Simulation summary

tetragonal TiHfCaBaO6 in I-4, No. 82 | r²SCAN (remark: doubtful: it includes the strain energy of another functional's geometry) | excess enthalpy over a mechanical mixture of I-42m BaCaTi2O6 and I-42m BaCaHf2O6: 5.916 meV/atom
tetragonal Ti3HfCa2Ba2O12 in P-4, No. 81 | PBE+U (remark: doubtful: it includes the strain energy of another functional's geometry) | excess enthalpy over a mechanical mixture of I-42m BaCaTi2O6 and I-42m BaCaHf2O6: 4.197 meV/atom